compound  symmetry  system  functional  lowest optical phonon frequency at Γ (imaginary shown as negative) [cm^-1]
Sn₄CuPd₂  R3̄m, rhombohedral  +5.4% shear strain between [0001] and [1-100]  PET-OMAD-S (machine-learned potential)  54.31
BN (boron nitride)  Fmm2, orthorhombic  +1.8% shear strain between [001] and [010]  r2SCAN+rVV10  767.7